Computed values

crystal	space group	functional	result
CaMg5Sn2	Immm	r2SCAN	nearest neighbours (Mg–Sn) 2.87 Å; nearest neighbours (Ca–Sn) 3.33 Å
Ce2H4S	R-3m, No. 166	r2SCAN	site moments (Ce) 0.91 μB
KLi4Ag3Cl12	Im-3, No. 204	r2SCAN	calculated band gap 0.0 eV
C18H4Cl4N4S4	P-1	r2SCAN+rVV10 shifted to the HSE06 gap	onset of direct absorption at 10 per μm 1.97 eV; efficiency of an ideal solar cell 0.5 μm thick by direct absorption 17.2 %
ZrRu5Ga4	P4/mmm	r2SCAN	electrons per atom (filled shells, Ga 4p) 2.0; band centre from the Fermi level (filled shells, Ga 4p) -3.82 eV
InNpO4	Cmmm	r2SCAN	electron mass (along a) 2.5 m_e; electron mass (along b) 2.9 m_e; electron mass (along c) 7.6 m_e
La3Rh2Cu2Si4	Immm	r2SCAN	absorption of a small sphere in water (400 to 700 nm) 18 μm²/μm³; absorption of a small sphere in water (700 to 1350 nm) 6.4 μm²/μm³
YScPt2	P4/mmm, No. 123	r2SCAN	interband ε2 (3 eV) 3.8; interband ε2 (5 eV) 15
C6H12O2N2	P-1, No. 2	HSE06	calculated band gap 6.0 eV
C11H12BrClN2O2	P-1	r2SCAN+rVV10	mean Bader charge (C) 0.28 e; mean Bader charge (H) 0.24 e; mean Bader charge (O) -1.22 e; mean Bader charge (N) -1.35 e; mean Bader charge (Br) -0.06 e; mean Bader charge (Cl) -0.77 e
Cs2LiCmAt6	Fm-3m, No. 225	HSE06	calculated band gap 3.5 eV
CaY4In5	P4/mmm, No. 123	r2SCAN	states at the Fermi level per eV per atom of its element (Ca 3d) 0.45; states at the Fermi level per eV per atom of its element (Y 4d) 0.81; states at the Fermi level per eV per atom of its element (In 5s) 0.053; states at the Fermi level per eV per atom of its element (In 5p) 0.25
RbTcO2F4	P-421m	r2SCAN+rVV10	electron density of states mass 31 m_e; effective density of conduction states at 300 K 4.4e+21 per cm³; distance to the next conduction band 0.00 eV; hole mass 35 m_e; hole density of states mass 29 m_e; effective density of valence states at 300 K 3.9e+21 per cm³
Sc6GeAs5	C2/m	r2SCAN	interband ε2 (0.5 eV) 30; interband ε2 (0.75 eV) 24; interband ε2 (1 eV) 15; interband ε2 (1.25 eV) 13; interband ε2 (1.5 eV) 12; interband ε2 (2 eV) 11
YNiRuGe2	I-4m2	r2SCAN	reflectance (450 nm) 43 %; reflectance (550 nm) 41 %; reflectance (633 nm) 52 %; reflectance (650 nm) 55 %
Ag2BAsS4	Pmn21, No. 31	r2SCAN	gap slope with pressure -29.1 meV/GPa; calculated gap slope with log volume 1.70 eV; calculated least direct gap slope with log volume 0.39 eV; hydrostatic bulk modulus 58.4 GPa